Calculated properties

TiCo2IrSi5 (space group P3m1), (0001) biaxial strain, ε∥ = +1%, ε⊥ = 0 / hybrid DFT (HSE06) / density of states within about 0.2 eV of the Fermi level 0.345 states/eV per atom
BT2 (space group Pnma) / DFT (r2SCAN) / longest distance from O to its first shell of neighbours 2.004 Å
tetragonal dimolybdenum boride (space group I4/mcm) / DFT (r2SCAN) / formation energy -0.33 eV per atom [expt.: formation enthalpy = -25.5 kcal/mol (298 K)]
wurtzite CdSe (space group P63mc) / r2SCAN+D3(BJ) / computed band gap 1.13 eV [expt.: band gap = 1.75 eV (wurtzite, 300 K)]
L12-ordered CoPt3 / PET-OMat-S (machine-learned potential) / bulk modulus 215 GPa
HfZrNi4Si4 (space group Cmmm) / DFT (r2SCAN) / formation energy -0.81 eV per atom
indium monobismuthide (space group P4/nmm), uniaxially strained by +1% along [110] / r2SCAN-L / uniaxial stress, positive in tension 0.380 GPa
Hf4FeIr3 (space group I4/mmm) / r2SCAN-L / net magnetic moment 0.18 μB per atom
CaWMnP2 (space group I-4m2), uniaxially strained by -1% along [100] / DFT-PBEsol / volume 16.1 Å³ per atom
In2Ga3AlAs6 (space group P1) / PET-OMat-S (machine-learned potential) / energy relative to the C222 order -0.110 meV/atom
WSSe (space group Pm), under uniaxial strain of +2.25% in the [001] direction, other dimensions fixed / GFN1-xTB (tight binding) (remark: doubtful: it relaxed to a cell whose proportions differ from the given one's by over 8%) / hole mass (harmonic mean over directions) 1.111 m_e / energy relative to the unstrained cell 2.015 meV/atom / uniaxial stress, positive in tension 1.496 GPa
HgGa4P4Te (space group R3m) / MS0 / volume 22.6 Å³ per atom
NbPtCu4 (space group F-43m), +3.6% biaxial strain in the (001) plane, other dimensions held / BLYP / density of states within about 0.2 eV of the Fermi level 0.614 states/eV per atom
Sc3Ti5P8 (space group R-3m) / PBEsol+DMFT / largest lasting moment of a d shell in the paramagnet 0.178 μB / largest instantaneous moment of a d shell 1.592 μB / mass enhancement of the quasiparticles 1.188
Ta3Ru2 (space group R-3m), on the lattice of Mo3Ru2 / hybrid DFT (HSE06) / density of states within about 0.2 eV of the Fermi level 0.939 states/eV per atom
CaWS4 (space group P2/c) / WC / computed band gap 0.32 eV
V4WRu (space group P4/mmm) / MS0 / density of states within about 0.2 eV of the Fermi level 0.578 states/eV per atom
In2GaAlSb2As2 (space group Cm) / DFT (r2SCAN) / formation energy -0.32 eV per atom
chalcopyrite cadmium tin diphosphide, +3% (001) biaxial strain / HSEsol / computed smallest direct gap 0.837 eV [expt.: unstrained CdSnP2 (chalcopyrite, I-42d): band gap = 1.17 eV (direct, lowest interband transition A)]
Cs2InH5 (space group P4/mmm), uniaxially strained by -1% along [110] / DFT-PBEsol / volume 20.8 Å³ per atom
LaAuGa6 (space group P4/mmm), +1.5% (001) biaxial strain / PET-OMAD-S (machine-learned potential) / energy relative to the unstrained cell 2.528 meV/atom / mean in-plane stress, positive in tension 1.403 GPa
CrAl3 (space group I4/mmm) / DFT-PBEsol / density 3.904 g/cm³ / mean distance to the nearest neighbour 2.659 Å / lattice constant a 3.760 Å / lattice constant c 7.998 Å / mean distance from the Al site to its 12 nearest neighbours 2.716 Å
C14H4Te12 (space group P-1), with the lattice vectors of C14H4Se12 / DFT (LDA) / density of states within about 0.4 eV of the Fermi level 0.137 states/eV per atom
Magnéli phase W10O29, applied [001]–[010] shear of +3.6% / DFT (r2SCAN) / shortest distance from O to its first shell of neighbours 1.745 Å
Ag2B2SSe3 (space group P1), ordered P1 structure with 42% unlike-atom pairs / DFT-PBEsol / energy relative to the C2 order with 50% unlike pairs 2.423 meV/atom
K2Li2HfS4 (space group C2/m) / hybrid DFT (HSE06) / volume 21.4 Å³ per atom
CoPtBr6 (space group C2/m), AFM, alternating (010) planes / DFT (r2SCAN) (remark: doubtful: it includes the strain energy of another functional's geometry) / energy relative to the ferromagnetic start -2.77 meV per Co atom
δ-manganic oxide / hybrid DFT (HSE06) / computed band gap 1.14 eV [expt.: Mn2O3 (ζ, perovskite, P-1): band gap = 0.45 eV (direct)]
AuCuZn2 (space group Pmmn), -2.4% (001) biaxial strain / DFT (r2SCAN) / lowest optical phonon at the zone centre (negative if imaginary) 60.58 cm⁻¹
Mo4AgGeC2 (space group P-6m2) / DFT-PBEsol / volume 13.4 Å³ per atom
Rb3NaAu2As2 (space group Pm) / PET-MAD-S 1.6 (machine-learned potential) / volume 30.7 Å³ per atom
NbSTe (space group Cm) / r2SCAN+rVV10 / shortest distance from S to its first shell of neighbours 2.418 Å / longest distance from S to its first shell of neighbours 2.526 Å